ZrSnS4 (space group Pmn21) by r2SCAN with spin–orbit coupling => valence spin splitting 3 meV, conduction spin splitting 0.00 meV
C4H4Al2Br6N2 (space group P21/c) by r2SCAN with spin–orbit coupling => valence spin splitting 0.00 meV, valence spin splitting coefficient α 0.00 eV Å, conduction spin splitting 0.00 meV, conduction spin splitting coefficient α 0.00 eV Å
C14H12Cl2N2O (space group #2) by r2SCAN with spin–orbit coupling => valence spin splitting 0.00 meV, valence spin splitting coefficient α 0.00 eV Å, conduction spin splitting 0.00 meV, conduction spin splitting coefficient α 0.00 eV Å
K3NaSn3Se8 (space group #125) by r2SCAN with spin–orbit coupling => valence spin splitting 0.00 meV, valence spin splitting coefficient α 0.00 eV Å, conduction spin splitting 0.00 meV, conduction spin splitting coefficient α 0.00 eV Å
CuAuIn2S4 (space group #42) by r2SCAN with spin–orbit coupling => valence spin splitting 19 meV, valence spin splitting coefficient α 0.30 eV Å, conduction spin splitting 0.00 meV, conduction spin splitting coefficient α 0.09 eV Å
KZnAs (space group #187) by r2SCAN with spin–orbit coupling => valence spin splitting 0.00 meV, conduction spin splitting 0.00 meV
Tl2MgSnO6 (space group #146) by r2SCAN with spin–orbit coupling => valence spin splitting 22 meV, valence spin splitting coefficient α 0.11 eV Å, conduction spin splitting 0.00 meV, conduction spin splitting coefficient α 0.05 eV Å
C12H8Cl2N4Pd (space group #14) by r2SCAN with spin–orbit coupling => valence spin splitting 0.00 meV, valence spin splitting coefficient α 0.00 eV Å, conduction spin splitting 0.00 meV, conduction spin splitting coefficient α 0.00 eV Å
RbBi2Cl7 (space group #65) by r2SCAN with spin–orbit coupling => valence spin splitting 0.00 meV, valence spin splitting coefficient α 0.00 eV Å, conduction spin splitting 0.00 meV, conduction spin splitting coefficient α 0.00 eV Å
C6H16Cl2N2 (space group #14) by r2SCAN with spin–orbit coupling => valence spin splitting 0.00 meV, valence spin splitting coefficient α 0.00 eV Å, conduction spin splitting 0.00 meV, conduction spin splitting coefficient α 0.00 eV Å
Sillén-type BaBiO2Br by r2SCAN with spin–orbit coupling => valence spin splitting 0.00 meV, valence spin splitting coefficient α 0.00 eV Å, conduction spin splitting 0.00 meV, conduction spin splitting coefficient α 0.00 eV Å
MgGa2SnO6 (space group #146) by r2SCAN with spin–orbit coupling => valence spin splitting 8 meV, conduction spin splitting 0.00 meV
Rb2PbCl4 (space group #55) by r2SCAN with spin–orbit coupling => valence spin splitting 0.00 meV, valence spin splitting coefficient α 0.00 eV Å, conduction spin splitting 0.00 meV, conduction spin splitting coefficient α 0.00 eV Å
InVO4 (space group Cmcm) by r2SCAN with spin–orbit coupling => valence spin splitting 0.00 meV, valence spin splitting coefficient α 0.00 eV Å, conduction spin splitting 0.00 meV, conduction spin splitting coefficient α 0.00 eV Å
Rb3AuPb4 (space group #59) by r2SCAN with spin–orbit coupling => valence spin splitting 0.00 meV, valence spin splitting coefficient α 0.00 eV Å, conduction spin splitting 0.00 meV, conduction spin splitting coefficient α 0.00 eV Å
CsAg2NbCl8 (space group P-1) by r2SCAN with spin–orbit coupling => valence spin splitting 0.00 meV, valence spin splitting coefficient α 0.00 eV Å, conduction spin splitting 0.00 meV, conduction spin splitting coefficient α 0.00 eV Å